ordered Hf<sub>0.875</sub>Ti<sub>0.125</sub>O<sub>2</sub> (P1) by HSE06 hybrid DFT → mean atomic volume 11.1 Å³/atom
PrAuSb2 (P4/nmm) by HSE06 hybrid DFT (remark: 4f levels left out) → calculated band gap E<sub>g</sub> 0.00 eV